a free-standing (011) film of 8 cation layers cut from monoclinic (P21/c) ZrO2 (2×1 cell, bare) was studied in one-shot HSE06 on r2SCAN+rVV10 orbitals and geometries (remark: this method missed its lab check; the k-mesh can miss a band edge), where its IE from the bulk valence band edge (two-face mean) equals 7.02 eV.

Within r2SCAN+rVV10, an antipolar o-Hf0.5Zr0.5O2 (010) film (Pbca, freestanding, 6 cation layers thick) (indices defined for lattice constants 10.0, 5.2, 5.1 Å, hafnium and zirconium occupying alternate planes, double-sided adsorption with 2 H2O per side in a 51 Å² cell) (remark: the same calculation in HSE06 missed its lab check; sensitive to the arrangement of H; the k-mesh can miss a band edge) is found to have an E_vac − E_VBM(bulk) on the side with the higher vacuum level of 7.35 eV and an E_vac − E_VBM(bulk) on the side with the lower vacuum level of 7.09 eV.

an isolated slab with 5 metal-atom layers built from bulk P21/c HfO2 in the (-111) orientation (HCl coverage of 3 per 44 Å² on each side) was studied in r2SCAN+rVV10 (remark: not checked against measurements; sensitive to the arrangement of H; the k-mesh can miss a band edge), where its ionisation potential averaged over the two faces equals 8.08 eV, its average electron affinity (EA) of the top and bottom surfaces equals 4.13 eV and its calculated electronic band gap (counting any surface states) equals 3.95 eV.